* CdSnAsP(22-3) slab (No. 9): r²SCAN surface energy γ 0.66 J/m2
* PdAg3 (I4/mmm): r²SCAN ΔE<sub>f</sub> -0.07 eV/atom
* Ho<sub>2</sub>MgTiO<sub>6</sub> (No. 14): r²SCAN crystallographic density D<sub>x</sub> 7.43 g/cc, formation energy with respect to competing phases -4 meV/atom
* NiRh<sub>2</sub>Se<sub>4</sub>(311) slab (No. 12): r²SCAN+rVV10 work function 5.18 eV
* Nd<sub>2</sub>Er<sub>3</sub>Te<sub>6</sub> (No. 12): phonons alone in r²SCAN, at 300 K electron λ<sub>mfp</sub> (300 K, r2SCAN) 5.6 nm
* Cu<sub>3</sub>TaSe<sub>2</sub>S<sub>2</sub> (No. 35): HSE06 HSE06 lattice thermal conductivity in the a direction at room temperature from the phonon BTE 4.99 W/m·K, lattice thermal conductivity along the b axis at room temperature from the Boltzmann transport equation with HSE06 4.48 W/m·K, κ<sub>L</sub>,c (300 K, BTE, HSE06) 4.49 W/m·K, Λ at κ<sub>cum</sub>/κ<sub>L</sub> = 0.5 (HSE06 phonon BTE, 300 K) 82.8 nm, mean phonon thermal conductivity κ<sub>ph</sub> at room temperature for isotopically pure material (Boltzmann transport, HSE06) 4.72 W/m·K, relative weight of the four-phonon channel in the scattering of phonons that carry heat, from HSE06-based Boltzmann transport at room temperature 13.7 %
* CaMgO<sub>2</sub>(102) slab (No. 59): r²SCAN surface energy γ 0.84 J/m2
* ZnIn<sub>2</sub>SnP<sub>4</sub> (No. 121): ensemble Monte Carlo (on r²SCAN's valleys corrected by HSE06) electron velocity roll-off from the peak field E<sub>p</sub> to 2E_p 23 %, maximum electron drift velocity 2.07 10⁷ cm/s, electric field to reach 90% of the maximum electron drift velocity 7.5 kV/cm, Monte Carlo electron mobility along the field 4300 cm²/Vs, electron peak-velocity field 11 kV/cm, average electron energy at 100 kV/cm 0.588 eV
* natisite-type Li<sub>2</sub>VSiO<sub>5</sub>: HSE06, on the structure from r²SCAN+U, of the electrons alone, at long wavelengths birefringence magnitude 0.044, index of refraction 1.785
* SrFeTeO<sub>6</sub> (No. 5), temperature: 300: HSE06 relative weight of the four-phonon channel in the scattering of phonons that carry heat, from HSE06-based Boltzmann transport at room temperature 4.5 %, Λ at κ<sub>cum</sub>/κ<sub>L</sub> = 0.5 (HSE06 phonon BTE, 300 K) 23.9 nm
* MgAg<sub>5</sub>Al<sub>2</sub> (No. 71): G0W0 from r²SCAN hot-electron lifetime at 2 eV (G0W0) 10.1 fs, G0W0 electron inelastic scattering length at 2 eV 9.6 nm, G0W0 electron inelastic scattering length at 5 eV 2.9 nm, τ<sub>h</sub> at 2 eV (G₀W₀) 6.9 fs, hole IMFP at 2 eV (G0W0) 6.0 nm
* Sn<sub>5</sub>Te<sub>6</sub> (No. 166): r²SCAN+rVV10 net magnetization 0.00 Bohr magnetons per atom
* NiHf<sub>2</sub>N<sub>2</sub> (No. 164): r²SCAN crystallographic density D<sub>x</sub> 10.33 g/cc, formation energy with respect to competing phases 532 meV/atom, cohesive energy per atom 6.42 eV/atom, DOS at the Fermi level 0.32 per eV per atom
* Li2HfS3 (C2/m): r²SCAN ΔE<sub>f</sub> -1.74 eV/atom
* MgCd (Pm-3m): r²SCAN+rVV10 a-axis plasma energy ħω_p 8.50 eV, unscreened plasma frequency along b 8.50 eV, intraband plasma frequency for c-axis polarisation 8.50 eV, ħω_p (largest principal component) 8.50 eV
* Tl<sub>6</sub>Si<sub>2</sub>O<sub>7</sub> (No. 147): r²SCAN net magnetization 0.00 Bohr magnetons per atom